Simulation summary

V2TaSn [#63] by PBEsol+DMFT → largest local d moment surviving at long times in the paramagnet 0.398 Bohr magnetons, largest instantaneous d-shell magnetic moment 1.943 Bohr magnetons, quasiparticle mass enhancement factor m*/m_b 1.458
CoBr3 [#12] by PBEsol+DMFT → largest local d moment surviving at long times in the paramagnet 0.025 Bohr magnetons, largest instantaneous d-shell magnetic moment 1.228 Bohr magnetons
CoPtSi4 [#123] by PBEsol+DMFT → largest local d moment surviving at long times in the paramagnet 0.020 Bohr magnetons, largest instantaneous d-shell magnetic moment 1.281 Bohr magnetons, quasiparticle mass enhancement factor m*/m_b 1.042
V2TiMoS8 [Pmm2] by PBEsol+DMFT → largest local d moment surviving at long times in the paramagnet 0.659 Bohr magnetons, largest instantaneous d-shell magnetic moment 1.832 Bohr magnetons, quasiparticle mass enhancement factor m*/m_b 1.486
La2Ni2Zn [#71] by PBEsol+DMFT → largest local d moment surviving at long times in the paramagnet 0.053 Bohr magnetons, largest instantaneous d-shell magnetic moment 1.003 Bohr magnetons, quasiparticle mass enhancement factor m*/m_b 1.150
SrRuGa [P4/nmm] by PBEsol+DMFT → largest local d moment surviving at long times in the paramagnet 0.113 Bohr magnetons, largest instantaneous d-shell magnetic moment 1.401 Bohr magnetons, quasiparticle mass enhancement factor m*/m_b 1.117
Ni6Au3Zn2Cu [#12] by PBEsol+DMFT → largest local d moment surviving at long times in the paramagnet 0.300 Bohr magnetons, largest instantaneous d-shell magnetic moment 0.995 Bohr magnetons, quasiparticle mass enhancement factor m*/m_b 2.062
CoGaSn [#216] by PBEsol+DMFT → largest local d moment surviving at long times in the paramagnet 0.151 Bohr magnetons, largest instantaneous d-shell magnetic moment 1.339 Bohr magnetons, quasiparticle mass enhancement factor m*/m_b 1.295
AgMn2InTe4 [#121], +1.5% biaxial strain in the (001) plane by PBEsol+DMFT → largest local d moment surviving at long times in the paramagnet 4.821 Bohr magnetons, largest instantaneous d-shell magnetic moment 4.840 Bohr magnetons
CaVZnF6 [#149] by PBEsol+DMFT → largest local d moment surviving at long times in the paramagnet 2.995 Bohr magnetons, largest instantaneous d-shell magnetic moment 3.020 Bohr magnetons
MgNbOsGa [#216] by PBEsol+DMFT → largest local d moment surviving at long times in the paramagnet 0.000 Bohr magnetons, largest instantaneous d-shell magnetic moment 1.694 Bohr magnetons
Ru2GeSn [#123] by PBEsol+DMFT → largest local d moment surviving at long times in the paramagnet 0.020 Bohr magnetons, largest instantaneous d-shell magnetic moment 1.440 Bohr magnetons, quasiparticle mass enhancement factor m*/m_b 1.119
HfZrPd2 [Pmmm], on the lattice of HfZrAu2 by PBEsol+DMFT → largest local d moment surviving at long times in the paramagnet 0.008 Bohr magnetons, largest instantaneous d-shell magnetic moment 0.785 Bohr magnetons, quasiparticle mass enhancement factor m*/m_b 1.009
CuO [#131] by PBEsol+DMFT → largest local d moment surviving at long times in the paramagnet 0.829 Bohr magnetons, largest instantaneous d-shell magnetic moment 0.936 Bohr magnetons
MoRh2Al [#123] by PBEsol+DMFT → largest local d moment surviving at long times in the paramagnet 0.129 Bohr magnetons, largest instantaneous d-shell magnetic moment 1.789 Bohr magnetons, quasiparticle mass enhancement factor m*/m_b 1.139
FeCo4Pd [#156] by PBEsol+DMFT → largest local d moment surviving at long times in the paramagnet 1.604 Bohr magnetons, largest instantaneous d-shell magnetic moment 2.332 Bohr magnetons, quasiparticle mass enhancement factor m*/m_b 2.611
Sc2Ti3N4 [#164] by PBEsol+DMFT → largest local d moment surviving at long times in the paramagnet 0.136 Bohr magnetons, largest instantaneous d-shell magnetic moment 1.496 Bohr magnetons, quasiparticle mass enhancement factor m*/m_b 1.159
NiCu2Zn [#225] by PBEsol+DMFT → largest local d moment surviving at long times in the paramagnet 0.085 Bohr magnetons, largest instantaneous d-shell magnetic moment 0.936 Bohr magnetons, quasiparticle mass enhancement factor m*/m_b 1.291
Ti3InN [Pm-3m] by PBEsol+DMFT → largest local d moment surviving at long times in the paramagnet 0.271 Bohr magnetons, largest instantaneous d-shell magnetic moment 1.624 Bohr magnetons, quasiparticle mass enhancement factor m*/m_b 1.338
NiNbP2 [#194] by PBEsol+DMFT → largest local d moment surviving at long times in the paramagnet 0.089 Bohr magnetons, largest instantaneous d-shell magnetic moment 1.711 Bohr magnetons, quasiparticle mass enhancement factor m*/m_b 1.114
Bi2CrInO6 [R3] by PBEsol+DMFT → largest local d moment surviving at long times in the paramagnet 2.925 Bohr magnetons, largest instantaneous d-shell magnetic moment 3.058 Bohr magnetons
VP4 [#15] by PBEsol+DMFT → largest local d moment surviving at long times in the paramagnet 0.487 Bohr magnetons, largest instantaneous d-shell magnetic moment 1.920 Bohr magnetons, quasiparticle mass enhancement factor m*/m_b 1.475
HfV2O4 [#141] by PBEsol+DMFT → largest local d moment surviving at long times in the paramagnet 2.793 Bohr magnetons, largest instantaneous d-shell magnetic moment 2.906 Bohr magnetons
Ag2Co5 [#139] by PBEsol+DMFT → largest local d moment surviving at long times in the paramagnet 1.124 Bohr magnetons, largest instantaneous d-shell magnetic moment 1.703 Bohr magnetons, quasiparticle mass enhancement factor m*/m_b 3.184